r2SCAN and r2SCAN+rVV10 run on As1 In3 Se4 Zn1 [P1] finished: highest infrared-active longitudinal optical mode frequency = 245 cm⁻¹
r2SCAN with spin–orbit coupling run on Al2 Ca5 P6 [Pbam], mobile electrons (remark: The undoped crystal's own electrons and holes change the coefficient by 10 μV/K or more up to 10¹⁹ per cm³ at 900 K, and the second set's often at heavier doping and lower temperature too. Those values hang on the gap, and on giving electrons and holes the same relaxation time. r2SCAN usually makes a gap too narrow. HSE06 gives these bands a gap of 1.19 eV) finished: absolute Seebeck coefficient S(T = 900 K) at doping level N = 1e+18 cm⁻³ = -213 uV/K, absolute Seebeck coefficient S(T = 900 K) at doping level N = 1e+19 cm⁻³ = -403 uV/K, absolute Seebeck coefficient S(T = 900 K) at doping level N = 1e+20 cm⁻³ = -226 uV/K, absolute Seebeck coefficient S(T = 900 K) at doping level N = 1e+21 cm⁻³ = -63 uV/K
r²SCAN run on Ag1 Cr2 O8 Y1 [I-4] (remark: signs depend on the cell's orientation) finished: linear electrooptic coefficient r51 (ionic term) = 0.43 pm/V, linear electrooptic coefficient r13 (ionic term) = -0.90 pm/V, linear electrooptic coefficient r63 (ionic term) = 0.92 pm/V, linear electrooptic coefficient r41 (ionic term) = 0.23 pm/V
r²SCAN run on C1 La1 O1 [C2/m] finished: highest infrared-active longitudinal optical mode frequency = 526 cm⁻¹
HSE06 with spin–orbit coupling run on Ag2 Al1 B1 Se4 [I-4], mobile electrons finished: absolute Seebeck coefficient S(T = 900 K) at doping level N = 1e+18 cm⁻³ = -410 uV/K, absolute Seebeck coefficient S(T = 900 K) at doping level N = 1e+19 cm⁻³ = -220 uV/K, absolute Seebeck coefficient S(T = 900 K) at doping level N = 1e+20 cm⁻³ = -81 uV/K
r²SCAN run on Ag1 S8 Sc5 [F-43m] finished: avg. on-site spring constant k of Ag = 58 N/m, avg. on-site spring constant k of Sc = 139 N/m, avg. on-site spring constant k of S = 120 N/m
r²SCAN run on β-Bi2O3 finished: largest thickness-shear coupling k² = 1.9 %, thin-film piezo coefficient e31f (max.) = 0.47 C/m2, maximum harvesting FOM (e_31,f)²/(ε_0ε_r) = 0.6 GPa
r²SCAN run on Ho1 O6 Rh1 Sr3 [R-3c] finished: highest infrared-active longitudinal optical mode frequency = 602 cm⁻¹
r²SCAN run on Na2AuAs [Cmcm] finished: formation energy = -0.6 eV/atom
r²SCAN run on ordered Mg0.5Zn0.5S [P-4m2] finished: specific isochoric heat capacity c_v at T = 298 K = 0.576 J g⁻¹ K⁻¹
r2SCAN with spin–orbit coupling run on Ba2 S6 Ti1 Zr1 [R-3m], mobile electrons (remark: The undoped crystal's own electrons and holes change the coefficient by 10 μV/K or more up to 10¹⁸ per cm³ at 300 K, up to 10¹⁹ at 600 K and up to 10²⁰ at 900 K, and the second set's often at heavier doping and lower temperature too. Those values hang on the gap, and on giving electrons and holes the same relaxation time. r2SCAN usually makes a gap too narrow. HSE06 gives these bands a gap of 0.64 eV) finished: absolute Seebeck coefficient S(T = 600 K) at doping level N = 1e+18 cm⁻³ = -101 uV/K, absolute Seebeck coefficient S(T = 600 K) at doping level N = 1e+19 cm⁻³ = -180 uV/K, absolute Seebeck coefficient S(T = 600 K) at doping level N = 1e+20 cm⁻³ = -113 uV/K, absolute Seebeck coefficient S(T = 600 K) at doping level N = 1e+21 cm⁻³ = -67 uV/K
r2SCAN+rVV10 run on Sc2S3-type Lu2Se3, for T = 600 K finished: frequency ω at which the normalized cumulative κ_L reaches 50% = 34 cm⁻¹, frequency ω at which the normalized cumulative κ_L reaches 90% = 74 cm⁻¹
r2SCAN+rVV10 run on Cl4 Cu1 Rb2 [Cmce] finished: avg. on-site spring constant k of Rb = 30 N/m, avg. on-site spring constant k of Cu = 111 N/m, avg. on-site spring constant k of Cl = 58 N/m
r2SCAN+U and HSE06 run on Al1 Cu1 Fe1 O4 [P21] finished: clamped-ion dielectric permittivity ε(∞) = 4.47, ionic contribution to the dielectric constant = 6.35, refractive index n = 2.11, birefringence magnitude = 0.089, optical reflectivity at photon energies below E_g = 0.128, α_el = 8.89 Å³ per formula unit
r2SCAN with spin–orbit coupling run on NaAlSi [P4/nmm] (remark: The undoped crystal's own electrons and holes change the coefficient by 10 μV/K or more up to 10²¹ per cm³ at 300 K, up to 10²¹ at 600 K and up to 10²¹ at 900 K, and the second set's often at heavier doping and lower temperature too. Those values hang on the overlap, and on giving electrons and holes the same relaxation time. r2SCAN can close a real gap. HSE06 gives these bands no gap) finished: Seebeck coefficient at zero doping and 300 K with 1/τ(E) ∝ DOS(E) = -40 uV/K, Seebeck coefficient at zero doping and 600 K with 1/τ(E) ∝ DOS(E) = -55 uV/K, Seebeck coefficient at zero doping and 900 K with 1/τ(E) ∝ DOS(E) = -42 uV/K
r2SCAN+rVV10 run on Cu1 Ga5 Te8 [P-42m] finished: average Cu vibrational frequency ω_av = 128 cm⁻¹, average Ga vibrational frequency ω_av = 159 cm⁻¹, average Te vibrational frequency ω_av = 109 cm⁻¹
r2SCAN+U run on Mo2 Na1 O12 P3 [C2] finished: phonon free energy F_ph(50 K) = 89 meV/atom, phonon free energy F_ph(100 K) = 87 meV/atom, phonon free energy F_ph(200 K) = 79 meV/atom, phonon free energy F_ph(298 K) = 64 meV/atom, phonon free energy F_ph(600 K) = -13 meV/atom, phonon free energy F_ph(1000 K) = -166 meV/atom
r²SCAN run on Cu2 Lu2 O5 [Pna21] finished: avg. on-site spring constant k of Lu = 227 N/m, avg. on-site spring constant k of Cu = 209 N/m, avg. on-site spring constant k of O = 183 N/m
r²SCAN run on Ge1 N4 Si1 Zn2 [P21] finished: static dielectric constant ε_0 = 10
r²SCAN run on AgZnScF6 [P-31c], at 300 K finished: frequency ω at which the normalized cumulative κ_L reaches 50% = 43 cm⁻¹, frequency ω at which the normalized cumulative κ_L reaches 90% = 258 cm⁻¹
r²SCAN run on LaMnS3 [Pnma] (remark: has imaginary modes; may be too low, without LO-TO splitting) finished: highest phonon frequency ω_max = 371 cm⁻¹
r2SCAN+rVV10 run on AgCuCdSiTe4 [I-4] finished: single-axis rms displacement u_rms (Ag, 298 K) = 0.167 Å, single-axis rms displacement u_rms (Cu, 298 K) = 0.145 Å, single-axis rms displacement u_rms (Cd, 298 K) = 0.148 Å, single-axis rms displacement u_rms (Si, 298 K) = 0.108 Å, single-axis rms displacement u_rms (Te, 298 K) = 0.121 Å
HSE06 with spin–orbit coupling run on Nb3 O6 Ti1 [R-3], mobile electrons finished: absolute Seebeck coefficient S(T = 600 K) at doping level N = 1e+18 cm⁻³ = -753 uV/K, absolute Seebeck coefficient S(T = 600 K) at doping level N = 1e+19 cm⁻³ = -554 uV/K, absolute Seebeck coefficient S(T = 600 K) at doping level N = 1e+20 cm⁻³ = -356 uV/K, absolute Seebeck coefficient S(T = 600 K) at doping level N = 1e+21 cm⁻³ = -156 uV/K
HSE06 with spin–orbit coupling run on Ag1 S3 Ta1 [Cmcm], mobile electrons finished: maximum power factor divided by relaxation time at 300 K with a Seebeck coefficient magnitude of at least 100 μV/K = 2.8 ×10¹⁰ W/(m K² s), maximum power factor divided by relaxation time at 600 K with a Seebeck coefficient magnitude of at least 100 μV/K = 8.0 ×10¹⁰ W/(m K² s), maximum power factor divided by relaxation time at 900 K with a Seebeck coefficient magnitude of at least 100 μV/K = 19 ×10¹⁰ W/(m K² s)